First-principles data

At the HSE06 on r²SCAN geometries level, an In atom (bonded to 5 O; 3.97 Å from the defect) at interstitial H (charge +1; as a hydroxyl; nearest metals Ga at 2.4 Å, Ga at 2.5 Å, Ga at 2.6 Å, In at 2.8 Å and Zn at 2.8 Å) in amorphous In-Ga-Zn-O (In:Ga:Zn = 2:3:1) (remark: such values missed their lab check, which had only other elements; a learned potential made the glass) shows a nuclear quadrupole interaction constant C_Q(¹¹⁵In) of -286 MHz.
According to RPBE, one Hf adatom at the triangular-microfaceted B step of the Rh(111) surface has an E_step − E_terrace (adatom at the lower step edge) of -0.754 eV.